Relaxed structures from a DFT study of Mn at the coincidence interface of Ru(0001) with bcc Ta(110)

They can include metastable forms and reference structures, such as a clean host or a free molecule. Learned potentials proposed many of the starting structures, and made any amorphous part.

A periodic cell (MnRu83Ta40, net moment 2.2 μB), relaxed in r2SCAN with the first 22 atoms held:
124
Lattice="-4.0563 7.0257 0 -6.7605 -7.0257 0 -0.5443 -0.341 24.4468" pbc="T T T"
Ta -5.84 -5.061 20.402
Ta -8.843 -3.606 20.443
Ta -6.482 -2.196 20.449
Ta -9.472 -0.865 20.43
Ta -4.063 -0.865 20.43
Ta -7.08 0.648 20.432
Ta -1.671 0.648 20.432
Ta -4.488 1.965 20.402
Ta -7.491 3.42 20.443
Ta -5.131 4.83 20.449
Ru -6.695 -4.581 22.696
Ru -5.197 -2.349 22.712
Ru -7.977 -2.241 22.729
Ru -2.569 -2.241 22.729
Ru -9.255 0.135 22.736
Ru -3.846 0.135 22.736
Ru -7.994 2.344 22.735
Ru -2.585 2.344 22.735
Ru -5.344 2.445 22.696
Ru -3.846 4.677 22.712
Ru -6.494 -0.021 22.759
Ru -1.085 -0.021 22.759
Ru -6.04 -5.842 0.426
Ru -7.423 -3.501 0.422
Ru -4.711 -3.524 0.414
Ru -8.756 -1.156 0.428
Ru -6.038 -1.189 0.425
Ru -3.348 -1.154 0.422
Ru -7.371 1.162 0.443
Ru -4.688 1.183 0.43
Ru -1.962 1.164 0.447
Ru -6.071 3.525 0.422
Ru -3.359 3.502 0.414
Ru -4.686 5.837 0.425
Ru -6.051 -4.284 2.53
Ru -4.686 -1.957 2.525
Ru -7.398 -1.949 2.531
Ru -1.991 -1.949 2.527
Ru -8.744 0.393 2.533
Ru -6.036 0.384 2.541
Ru -3.335 0.393 2.534
Ru -0.626 0.384 2.543
Ru -7.4 2.733 2.529
Ru -4.7 2.74 2.532
Ru -1.992 2.732 2.537
Ru -3.334 5.07 2.529
Ru -6.044 -5.848 4.666
Ru -7.395 -3.518 4.673
Ru -4.692 -3.511 4.684
Ru -8.747 -1.171 4.688
Ru -6.038 -1.169 4.669
Ru -3.339 -1.172 4.675
Ru -7.393 1.173 4.669
Ru -4.691 1.174 4.673
Ru -1.986 1.173 4.679
Ru -6.043 3.513 4.68
Ru -3.34 3.512 4.673
Ru -4.69 5.856 4.67
Ru -6.039 -4.292 6.825
Ru -7.385 -1.954 6.802
Ru -1.972 -1.957 6.816
Ru -4.682 -1.946 6.822
Ru -8.749 0.384 6.801
Ru -6.05 0.396 6.821
Ru -3.339 0.388 6.814
Ru -0.636 0.396 6.819
Ru -7.395 2.738 6.825
Ru -4.683 2.734 6.822
Ru -1.986 2.748 6.831
Ru -3.33 5.081 6.803
Ru -6.051 -5.861 8.925
Ru -7.385 -3.524 8.943
Ru -4.694 -3.497 8.931
Mn -8.693 -1.189 8.921
Ru -6.033 -1.156 8.929
Ru -3.293 -1.183 8.909
Ru -7.415 1.177 8.926
Ru -4.691 1.17 8.921
Ru -2.009 1.184 8.925
Ru -6.037 3.498 8.931
Ru -3.336 3.538 8.935
Ru -4.68 5.868 8.925
Ru -6.104 0.471 11.042
Ru -6 -4.373 11.07
Ru -7.216 -2.042 11.138
Ru -10.012 -1.886 11.071
Ru -4.618 -1.884 11.056
Ru -8.773 0.307 11.077
Ru -3.373 0.335 11.06
Ru -0.699 0.472 11.051
Ru -4.651 2.66 11.076
Ru -7.429 2.781 11.082
Ru -2.022 2.777 11.078
Ru -5.894 5 11.085
Ta -6.062 2.702 13.347
Ta -3.673 4.071 13.347
Ta -7.413 -4.327 13.351
Ta -5.02 -2.958 13.352
Ta -8.063 -1.476 13.386
Ta -2.646 -1.476 13.374
Ta -10.876 -0.164 13.378
Ta -5.466 -0.167 13.371
Ta -8.458 1.324 13.358
Ta -3.043 1.326 13.368
Ta -5.931 -5.008 15.725
Ta -8.892 -3.627 15.722
Ta -6.483 -2.212 15.747
Ta -9.455 -0.804 15.728
Ta -4.047 -0.806 15.725
Ta -6.994 0.586 15.733
Ta -1.587 0.586 15.738
Ta -4.58 2.018 15.724
Ta -7.54 3.398 15.721
Ta -5.134 4.815 15.739
Ta -6.041 2.7 18.048
Ta -7.393 -4.326 18.051
Ta -4.988 -2.907 18.07
Ta -7.951 -1.527 18.07
Ta -2.542 -1.526 18.069
Ta -10.943 -0.098 18.068
Ta -5.533 -0.099 18.067
Ta -8.488 1.302 18.07
Ta -3.081 1.302 18.069
Ta -3.636 4.119 18.069

A periodic cell (MnRu83Ta40, net moment 2 μB), relaxed in r2SCAN with the first 22 atoms held:
124
Lattice="-4.0563 7.0257 0 -6.7605 -7.0257 0 -0.5443 -0.341 24.4468" pbc="T T T"
Ta -5.84 -5.061 20.402
Ta -8.843 -3.606 20.443
Ta -6.482 -2.196 20.449
Ta -9.472 -0.865 20.43
Ta -4.063 -0.865 20.43
Ta -7.08 0.648 20.432
Ta -1.671 0.648 20.432
Ta -4.488 1.965 20.402
Ta -7.491 3.42 20.443
Ta -5.131 4.83 20.449
Ru -6.695 -4.581 22.696
Ru -5.197 -2.349 22.712
Ru -7.977 -2.241 22.729
Ru -2.569 -2.241 22.729
Ru -9.255 0.135 22.736
Ru -3.846 0.135 22.736
Ru -7.994 2.344 22.735
Ru -2.585 2.344 22.735
Ru -5.344 2.445 22.696
Ru -3.846 4.677 22.712
Ru -6.494 -0.021 22.759
Ru -1.085 -0.021 22.759
Ru -6.044 -5.842 0.427
Ru -7.427 -3.501 0.421
Ru -4.715 -3.525 0.416
Ru -8.761 -1.155 0.42
Ru -6.042 -1.189 0.426
Ru -3.352 -1.155 0.42
Ru -7.376 1.163 0.445
Ru -4.692 1.184 0.427
Ru -6.074 3.525 0.424
Ru -3.362 3.502 0.413
Ru -4.692 5.837 0.425
Ru -1.968 1.163 0.451
Ru -6.058 -4.285 2.538
Ru -4.693 -1.959 2.526
Ru -1.996 -1.951 2.534
Ru -7.404 -1.95 2.527
Ru -8.75 0.391 2.53
Ru -6.043 0.383 2.535
Ru -3.341 0.392 2.534
Ru -0.634 0.382 2.537
Ru -7.406 2.731 2.532
Ru -4.705 2.741 2.537
Ru -1.999 2.731 2.532
Ru -3.34 5.068 2.525
Ru -6.05 -5.854 4.665
Ru -7.403 -3.514 4.676
Ru -4.702 -3.514 4.681
Ru -8.756 -1.173 4.678
Ru -6.049 -1.172 4.677
Ru -3.349 -1.176 4.67
Ru -7.405 1.169 4.673
Ru -4.701 1.173 4.667
Ru -1.996 1.169 4.686
Ru -6.051 3.51 4.683
Ru -3.352 3.515 4.675
Ru -4.696 5.85 4.67
Ru -6.051 -4.3 6.83
Ru -7.394 -1.961 6.815
Ru -4.693 -1.951 6.819
Ru -1.985 -1.956 6.819
Ru -8.76 0.386 6.817
Ru -6.06 0.396 6.816
Ru -3.346 0.386 6.804
Ru -0.653 0.397 6.8
Ru -7.407 2.735 6.823
Ru -4.692 2.726 6.826
Ru -1.999 2.73 6.809
Ru -3.342 5.075 6.82
Ru -6.07 -5.864 8.928
Ru -7.399 -3.53 8.937
Ru -4.706 -3.494 8.928
Ru -8.725 -1.187 8.909
Ru -6.049 -1.166 8.922
Ru -3.312 -1.186 8.912
Ru -7.437 1.179 8.925
Ru -4.712 1.159 8.929
Mn -2.041 1.193 8.941
Ru -6.048 3.495 8.929
Ru -3.361 3.532 8.934
Ru -4.696 5.862 8.921
Ru -6.022 -4.364 11.074
Ru -7.279 -2.024 11.073
Ru -4.657 -1.888 11.058
Ru -8.813 0.334 11.059
Ru -3.41 0.321 11.083
Ru -6.144 0.465 11.065
Ru -0.769 0.474 11.081
Ru -4.669 2.662 11.073
Ru -7.452 2.777 11.079
Ru -2.042 2.789 11.098
Ru -5.934 5 11.065
Ru -3.309 5.145 11.06
Ta -6.04 2.727 13.345
Ta -7.389 -4.294 13.351
Ta -4.985 -2.946 13.357
Ta -8.03 -1.451 13.374
Ta -2.612 -1.452 13.378
Ta -10.838 -0.136 13.362
Ta -5.435 -0.145 13.378
Ta -8.423 1.339 13.364
Ta -3.016 1.341 13.366
Ta -3.639 4.081 13.355
Ta -5.913 -5 15.724
Ta -8.875 -3.616 15.723
Ta -6.464 -2.2 15.737
Ta -9.429 -0.796 15.731
Ta -4.024 -0.794 15.725
Ta -6.975 0.596 15.74
Ta -1.566 0.597 15.74
Ta -4.564 2.031 15.725
Ta -7.522 3.409 15.724
Ta -5.111 4.827 15.735
Ta -7.385 -4.32 18.049
Ta -4.978 -2.899 18.069
Ta -7.939 -1.521 18.069
Ta -2.53 -1.52 18.068
Ta -10.931 -0.092 18.067
Ta -5.523 -0.093 18.066
Ta -8.48 1.309 18.069
Ta -3.072 1.309 18.07
Ta -6.034 2.705 18.051
Ta -3.627 4.125 18.068

A periodic cell (MnRu83Ta40, net moment 1.9 μB), relaxed in r2SCAN with the first 22 atoms held:
124
Lattice="-4.0563 7.0257 0 -6.7605 -7.0257 0 -0.5443 -0.341 24.4468" pbc="T T T"
Ta -5.84 -5.061 20.402
Ta -8.843 -3.606 20.443
Ta -6.482 -2.196 20.449
Ta -9.472 -0.865 20.43
Ta -4.063 -0.865 20.43
Ta -7.08 0.648 20.432
Ta -1.671 0.648 20.432
Ta -4.488 1.965 20.402
Ta -7.491 3.42 20.443
Ta -5.131 4.83 20.449
Ru -6.695 -4.581 22.696
Ru -5.197 -2.349 22.712
Ru -7.977 -2.241 22.729
Ru -2.569 -2.241 22.729
Ru -9.255 0.135 22.736
Ru -3.846 0.135 22.736
Ru -7.994 2.344 22.735
Ru -2.585 2.344 22.735
Ru -5.344 2.445 22.696
Ru -3.846 4.677 22.712
Ru -6.494 -0.021 22.759
Ru -1.085 -0.021 22.759
Ru -6.043 -5.841 0.427
Ru -7.427 -3.501 0.421
Ru -4.714 -3.523 0.416
Ru -8.76 -1.154 0.419
Ru -6.042 -1.188 0.428
Ru -3.351 -1.154 0.423
Ru -7.374 1.163 0.445
Ru -4.691 1.184 0.427
Ru -1.966 1.163 0.443
Ru -6.074 3.526 0.421
Ru -3.361 3.502 0.421
Ru -4.689 5.837 0.426
Ru -6.057 -4.284 2.531
Ru -7.404 -1.95 2.532
Ru -4.691 -1.956 2.528
Ru -1.995 -1.949 2.534
Ru -8.748 0.393 2.531
Ru -6.041 0.383 2.535
Ru -3.341 0.393 2.538
Ru -0.633 0.384 2.533
Ru -7.406 2.732 2.529
Ru -4.705 2.742 2.534
Ru -1.998 2.731 2.532
Ru -3.339 5.069 2.528
Ru -6.051 -5.853 4.674
Ru -7.402 -3.514 4.675
Ru -4.701 -3.513 4.679
Ru -8.754 -1.17 4.67
Ru -6.049 -1.171 4.676
Ru -3.345 -1.171 4.679
Ru -7.404 1.171 4.675
Ru -4.699 1.171 4.666
Ru -1.994 1.169 4.671
Ru -6.054 3.512 4.674
Ru -3.348 3.513 4.692
Ru -4.699 5.858 4.669
Ru -6.049 -4.295 6.823
Ru -7.394 -1.96 6.819
Ru -1.979 -1.961 6.818
Ru -4.694 -1.95 6.817
Ru -8.759 0.384 6.817
Ru -6.059 0.396 6.814
Ru -3.348 0.391 6.822
Ru -0.651 0.397 6.815
Ru -7.405 2.736 6.826
Ru -4.692 2.731 6.809
Ru -2.003 2.74 6.814
Ru -3.343 5.074 6.806
Ru -6.063 -5.865 8.925
Ru -7.402 -3.522 8.934
Ru -4.709 -3.497 8.927
Ru -8.72 -1.189 8.912
Ru -6.042 -1.156 8.922
Ru -3.312 -1.187 8.907
Ru -7.434 1.173 8.926
Ru -4.71 1.158 8.927
Ru -2.024 1.181 8.928
Ru -6.046 3.5 8.931
Mn -3.366 3.533 8.946
Ru -4.699 5.87 8.926
Ru -6.013 -4.359 11.071
Ru -7.275 -2.02 11.072
Ru -10.059 -1.877 11.08
Ru -4.649 -1.885 11.062
Ru -8.804 0.335 11.06
Ru -3.399 0.335 11.06
Ru -6.127 0.467 11.06
Ru -0.726 0.471 11.065
Ru -4.663 2.67 11.088
Ru -7.449 2.775 11.073
Ru -2.045 2.801 11.1
Ru -5.928 4.998 11.069
Ta -7.408 -4.311 13.341
Ta -6.045 2.713 13.339
Ta -4.997 -2.958 13.355
Ta -8.036 -1.468 13.379
Ta -2.627 -1.464 13.372
Ta -10.85 -0.153 13.378
Ta -5.444 -0.16 13.377
Ta -8.433 1.329 13.365
Ta -3.03 1.325 13.37
Ta -3.648 4.072 13.363
Ta -5.919 -5.004 15.725
Ta -8.88 -3.623 15.727
Ta -6.471 -2.207 15.738
Ta -9.439 -0.801 15.728
Ta -4.033 -0.801 15.726
Ta -6.981 0.592 15.739
Ta -1.574 0.59 15.739
Ta -4.568 2.023 15.724
Ta -7.528 3.403 15.723
Ta -5.121 4.821 15.739
Ta -6.036 2.703 18.05
Ta -7.388 -4.324 18.051
Ta -4.983 -2.903 18.068
Ta -7.944 -1.524 18.07
Ta -2.536 -1.524 18.068
Ta -10.936 -0.095 18.067
Ta -5.527 -0.095 18.067
Ta -8.483 1.305 18.069
Ta -3.075 1.305 18.07
Ta -3.63 4.123 18.069

A periodic cell (MnRu83Ta40, net moment 2 μB), relaxed in r2SCAN with the first 22 atoms held:
124
Lattice="-4.0563 7.0257 0 -6.7605 -7.0257 0 -0.5443 -0.341 24.4468" pbc="T T T"
Ta -5.84 -5.061 20.402
Ta -8.843 -3.606 20.443
Ta -6.482 -2.196 20.449
Ta -9.472 -0.865 20.43
Ta -4.063 -0.865 20.43
Ta -7.08 0.648 20.432
Ta -1.671 0.648 20.432
Ta -4.488 1.965 20.402
Ta -7.491 3.42 20.443
Ta -5.131 4.83 20.449
Ru -6.695 -4.581 22.696
Ru -5.197 -2.349 22.712
Ru -7.977 -2.241 22.729
Ru -2.569 -2.241 22.729
Ru -9.255 0.135 22.736
Ru -3.846 0.135 22.736
Ru -7.994 2.344 22.735
Ru -2.585 2.344 22.735
Ru -5.344 2.445 22.696
Ru -3.846 4.677 22.712
Ru -6.494 -0.021 22.759
Ru -1.085 -0.021 22.759
Ru -6.044 -5.843 0.427
Ru -7.426 -3.503 0.43
Ru -4.715 -3.525 0.413
Ru -8.761 -1.157 0.421
Ru -6.042 -1.19 0.425
Ru -3.353 -1.157 0.422
Ru -7.375 1.161 0.443
Ru -4.691 1.183 0.428
Ru -1.966 1.161 0.444
Ru -6.075 3.524 0.424
Ru -3.362 3.501 0.413
Ru -4.689 5.837 0.428
Ru -6.058 -4.287 2.535
Ru -7.405 -1.952 2.529
Ru -4.694 -1.96 2.532
Ru -1.997 -1.952 2.529
Ru -8.751 0.39 2.53
Ru -6.042 0.382 2.534
Ru -3.342 0.388 2.531
Ru -0.634 0.382 2.542
Ru -7.407 2.728 2.529
Ru -4.707 2.739 2.531
Ru -1.999 2.729 2.532
Ru -3.341 5.066 2.532
Ru -6.052 -5.86 4.665
Ru -7.406 -3.518 4.692
Ru -4.701 -3.516 4.676
Ru -8.76 -1.173 4.671
Ru -6.047 -1.173 4.669
Ru -3.35 -1.177 4.677
Ru -7.406 1.167 4.676
Ru -4.701 1.169 4.671
Ru -1.998 1.165 4.67
Ru -6.053 3.507 4.681
Ru -3.353 3.51 4.673
Ru -4.697 5.851 4.679
Ru -6.053 -4.299 6.809
Ru -7.395 -1.966 6.8
Ru -4.699 -1.956 6.827
Ru -1.987 -1.962 6.812
Ru -8.76 0.381 6.817
Ru -6.063 0.391 6.817
Ru -3.353 0.382 6.816
Ru -0.653 0.397 6.818
Ru -7.409 2.733 6.826
Ru -4.699 2.723 6.824
Ru -1.998 2.733 6.811
Ru -3.341 5.068 6.824
Ru -6.065 -5.874 8.927
Mn -7.403 -3.554 8.941
Ru -4.712 -3.498 8.935
Ru -8.727 -1.199 8.909
Ru -6.047 -1.169 8.931
Ru -3.314 -1.185 8.907
Ru -4.718 1.146 8.929
Ru -7.433 1.174 8.927
Ru -2.025 1.176 8.928
Ru -6.052 3.492 8.931
Ru -3.363 3.521 8.929
Ru -4.696 5.86 8.922
Ru -6.002 -4.38 11.107
Ru -7.288 -2.072 11.073
Ru -4.653 -1.889 11.064
Ru -8.807 0.323 11.054
Ru -3.402 0.325 11.064
Ru -6.139 0.448 11.072
Ru -0.73 0.452 11.06
Ru -4.674 2.655 11.073
Ru -7.438 2.775 11.074
Ru -2.042 2.771 11.089
Ru -5.926 4.992 11.075
Ru -3.3 5.135 11.054
Ta -7.387 -4.288 13.347
Ta -6.036 2.736 13.349
Ta -4.982 -2.934 13.364
Ta -8.009 -1.435 13.358
Ta -2.608 -1.443 13.377
Ta -10.833 -0.136 13.377
Ta -5.418 -0.131 13.383
Ta -8.419 1.349 13.362
Ta -3.008 1.349 13.362
Ta -3.63 4.087 13.355
Ta -5.91 -4.99 15.725
Ta -8.87 -3.606 15.72
Ta -6.462 -2.191 15.735
Ta -9.43 -0.786 15.728
Ta -4.019 -0.788 15.729
Ta -6.973 0.604 15.74
Ta -1.562 0.604 15.74
Ta -4.556 2.036 15.726
Ta -7.517 3.415 15.725
Ta -5.106 4.832 15.736
Ta -7.383 -4.315 18.048
Ta -4.977 -2.897 18.069
Ta -7.939 -1.516 18.069
Ta -2.529 -1.517 18.069
Ta -10.93 -0.088 18.066
Ta -5.521 -0.089 18.066
Ta -8.477 1.311 18.069
Ta -3.069 1.312 18.071
Ta -6.03 2.709 18.051
Ta -3.626 4.129 18.068

A periodic cell (MnRu83Ta40, net moment 1.7 μB), relaxed in r2SCAN with the first 22 atoms held:
124
Lattice="-4.0563 7.0257 0 -6.7605 -7.0257 0 -0.5443 -0.341 24.4468" pbc="T T T"
Ta -5.84 -5.061 20.402
Ta -8.843 -3.606 20.443
Ta -6.482 -2.196 20.449
Ta -9.472 -0.865 20.43
Ta -4.063 -0.865 20.43
Ta -7.08 0.648 20.432
Ta -1.671 0.648 20.432
Ta -4.488 1.965 20.402
Ta -7.491 3.42 20.443
Ta -5.131 4.83 20.449
Ru -6.695 -4.581 22.696
Ru -5.197 -2.349 22.712
Ru -7.977 -2.241 22.729
Ru -2.569 -2.241 22.729
Ru -9.255 0.135 22.736
Ru -3.846 0.135 22.736
Ru -7.994 2.344 22.735
Ru -2.585 2.344 22.735
Ru -5.344 2.445 22.696
Ru -3.846 4.677 22.712
Ru -6.494 -0.021 22.759
Ru -1.085 -0.021 22.759
Ru -6.041 -5.841 0.429
Ru -7.425 -3.501 0.424
Ru -4.712 -3.523 0.416
Ru -8.758 -1.155 0.42
Ru -6.04 -1.189 0.426
Ru -3.35 -1.155 0.42
Ru -7.372 1.163 0.443
Ru -4.689 1.184 0.434
Ru -1.965 1.163 0.444
Ru -6.073 3.525 0.422
Ru -3.36 3.502 0.413
Ru -4.688 5.837 0.425
Ru -6.054 -4.284 2.534
Ru -7.401 -1.95 2.528
Ru -4.688 -1.957 2.532
Ru -1.993 -1.949 2.526
Ru -8.747 0.392 2.531
Ru -6.037 0.385 2.537
Ru -3.338 0.393 2.533
Ru -0.628 0.384 2.534
Ru -7.402 2.731 2.535
Ru -4.702 2.742 2.534
Ru -1.995 2.732 2.535
Ru -3.336 5.07 2.525
Ru -6.046 -5.852 4.671
Ru -7.4 -3.514 4.681
Ru -4.695 -3.511 4.683
Ru -8.751 -1.171 4.677
Ru -6.044 -1.172 4.672
Ru -3.342 -1.175 4.671
Ru -7.402 1.173 4.67
Ru -4.694 1.174 4.684
Ru -1.989 1.172 4.67
Ru -6.049 3.514 4.677
Ru -3.341 3.516 4.673
Ru -4.691 5.856 4.678
Ru -6.043 -4.293 6.822
Ru -7.387 -1.955 6.814
Ru -1.978 -1.956 6.815
Ru -4.687 -1.944 6.824
Ru -8.751 0.388 6.818
Ru -6.049 0.402 6.803
Ru -3.346 0.388 6.801
Ru -0.645 0.4 6.816
Ru -7.398 2.735 6.829
Ru -4.692 2.726 6.811
Ru -1.995 2.736 6.83
Ru -3.336 5.077 6.819
Ru -6.057 -5.863 8.921
Ru -7.393 -3.519 8.93
Ru -4.702 -3.493 8.928
Ru -8.718 -1.188 8.908
Ru -6.035 -1.153 8.926
Ru -3.302 -1.19 8.914
Ru -7.426 1.183 8.935
Mn -4.706 1.159 8.929
Ru -2.023 1.187 8.929
Ru -6.046 3.503 8.933
Ru -3.349 3.529 8.932
Ru -4.687 5.866 8.924
Ru -6.011 -4.358 11.071
Ru -7.269 -2.026 11.079
Ru -10.054 -1.883 11.06
Ru -4.647 -1.884 11.06
Ru -8.808 0.335 11.06
Ru -3.406 0.339 11.069
Ru -6.126 0.473 11.071
Ru -0.712 0.474 11.055
Ru -4.658 2.649 11.081
Ru -7.443 2.78 11.078
Ru -2.031 2.783 11.077
Ru -5.919 5.001 11.078
Ta -7.401 -4.313 13.346
Ta -6.051 2.714 13.349
Ta -3.648 4.06 13.349
Ta -5.001 -2.957 13.354
Ta -8.042 -1.463 13.372
Ta -2.636 -1.468 13.375
Ta -10.861 -0.163 13.372
Ta -5.448 -0.156 13.381
Ta -8.44 1.329 13.366
Ta -3.019 1.319 13.369
Ta -5.923 -5.004 15.723
Ta -8.882 -3.625 15.721
Ta -6.475 -2.207 15.737
Ta -9.443 -0.802 15.725
Ta -4.034 -0.803 15.728
Ta -6.986 0.591 15.739
Ta -1.575 0.587 15.74
Ta -4.569 2.019 15.723
Ta -7.53 3.401 15.724
Ta -5.121 4.816 15.737
Ta -7.389 -4.325 18.049
Ta -6.037 2.701 18.05
Ta -4.984 -2.905 18.069
Ta -7.945 -1.525 18.069
Ta -2.537 -1.525 18.07
Ta -10.937 -0.098 18.065
Ta -5.529 -0.097 18.067
Ta -8.485 1.304 18.069
Ta -3.076 1.304 18.07
Ta -3.631 4.121 18.069

A periodic cell (MnRu83Ta40, net moment 2 μB), relaxed in r2SCAN with the first 22 atoms held:
124
Lattice="-4.0563 7.0257 0 -6.7605 -7.0257 0 -0.5443 -0.341 24.4468" pbc="T T T"
Ta -5.84 -5.061 20.402
Ta -8.843 -3.606 20.443
Ta -6.482 -2.196 20.449
Ta -9.472 -0.865 20.43
Ta -4.063 -0.865 20.43
Ta -7.08 0.648 20.432
Ta -1.671 0.648 20.432
Ta -4.488 1.965 20.402
Ta -7.491 3.42 20.443
Ta -5.131 4.83 20.449
Ru -6.695 -4.581 22.696
Ru -5.197 -2.349 22.712
Ru -7.977 -2.241 22.729
Ru -2.569 -2.241 22.729
Ru -9.255 0.135 22.736
Ru -3.846 0.135 22.736
Ru -7.994 2.344 22.735
Ru -2.585 2.344 22.735
Ru -5.344 2.445 22.696
Ru -3.846 4.677 22.712
Ru -6.494 -0.021 22.759
Ru -1.085 -0.021 22.759
Ru -6.041 -5.84 0.43
Ru -7.425 -3.499 0.422
Ru -4.713 -3.522 0.414
Ru -8.759 -1.153 0.42
Ru -6.04 -1.186 0.434
Ru -3.351 -1.153 0.419
Ru -7.373 1.164 0.443
Ru -4.69 1.186 0.427
Ru -1.965 1.164 0.446
Ru -6.073 3.526 0.422
Ru -3.36 3.503 0.414
Ru -4.688 5.839 0.427
Ru -6.054 -4.281 2.538
Ru -4.689 -1.955 2.529
Ru -7.401 -1.946 2.529
Ru -1.993 -1.947 2.528
Ru -8.746 0.395 2.537
Ru -6.039 0.386 2.538
Ru -3.338 0.394 2.537
Ru -0.63 0.387 2.537
Ru -7.403 2.734 2.528
Ru -4.701 2.745 2.531
Ru -1.996 2.733 2.53
Ru -3.338 5.071 2.526
Ru -6.045 -5.848 4.675
Ru -7.401 -3.513 4.673
Ru -4.696 -3.512 4.677
Ru -8.754 -1.167 4.671
Ru -6.044 -1.168 4.687
Ru -3.341 -1.167 4.672
Ru -7.403 1.177 4.667
Ru -4.692 1.178 4.666
Ru -1.992 1.174 4.676
Ru -6.048 3.516 4.683
Ru -3.345 3.517 4.681
Ru -4.692 5.858 4.675
Ru -6.043 -4.285 6.827
Ru -7.385 -1.951 6.799
Ru -1.979 -1.951 6.816
Ru -4.691 -1.941 6.811
Ru -8.748 0.389 6.821
Ru -6.056 0.398 6.802
Ru -3.345 0.388 6.821
Ru -0.646 0.403 6.813
Ru -7.401 2.742 6.825
Ru -4.691 2.732 6.823
Ru -1.991 2.742 6.825
Ru -3.334 5.081 6.822
Ru -6.056 -5.858 8.923
Ru -7.393 -3.514 8.937
Ru -4.701 -3.495 8.931
Ru -8.706 -1.175 8.91
Ru -3.298 -1.178 8.918
Mn -6.029 -1.142 8.929
Ru -7.429 1.192 8.93
Ru -4.703 1.16 8.925
Ru -2.014 1.193 8.929
Ru -6.041 3.509 8.934
Ru -3.35 3.53 8.927
Ru -4.686 5.872 8.92
Ru -6.008 -4.351 11.071
Ru -7.239 -1.996 11.084
Ru -10.051 -1.88 11.056
Ru -4.653 -1.869 11.073
Ru -8.799 0.337 11.058
Ru -3.388 0.343 11.06
Ru -6.125 0.495 11.092
Ru -0.708 0.486 11.061
Ru -4.651 2.678 11.066
Ru -7.44 2.788 11.075
Ru -2.026 2.791 11.081
Ru -5.908 5.01 11.085
Ta -7.408 -4.327 13.349
Ta -6.057 2.7 13.342
Ta -5.001 -2.976 13.354
Ta -8.057 -1.482 13.369
Ta -2.646 -1.476 13.377
Ta -10.87 -0.172 13.374
Ta -5.466 -0.18 13.383
Ta -8.446 1.313 13.369
Ta -3.038 1.319 13.367
Ta -3.662 4.056 13.351
Ta -5.928 -5.012 15.721
Ta -8.889 -3.631 15.723
Ta -6.482 -2.217 15.738
Ta -9.454 -0.81 15.73
Ta -4.043 -0.811 15.728
Ta -6.996 0.581 15.739
Ta -1.585 0.582 15.737
Ta -4.577 2.013 15.719
Ta -7.535 3.393 15.723
Ta -5.13 4.81 15.739
Ta -7.392 -4.327 18.048
Ta -6.041 2.697 18.049
Ta -4.987 -2.908 18.069
Ta -7.95 -1.528 18.07
Ta -2.54 -1.529 18.07
Ta -10.942 -0.1 18.067
Ta -5.533 -0.101 18.066
Ta -8.489 1.301 18.068
Ta -3.08 1.301 18.068
Ta -3.635 4.118 18.068
